DFT results

formula & case & theory & remark & log₁₀ of the forward rate constant k$_{f}$ (s⁻¹) at 200 °C & log₁₀ of the forward rate constant k$_{f}$ (s⁻¹) at 300 °C & log₁₀ of the forward rate constant k$_{f}$ (s⁻¹) at 400 °C & log10 of the reverse rate constant in s⁻¹ at 300 °C, per site at unit coverages \\
\hline
HCOOH* dissociation to CHOH* and O* on Rh(211) with 1.7 preadsorbed methylcyclopentadienyl groups per nm² & 1.78 nm² cell & harmonic transition-state theory on rev-vdW-DF2 & this method missed its lab check on clean surfaces' barriers; the layer has a lower arrangement that the search missed & 3.2 & 4.7 & 5.8 & 3.3 \\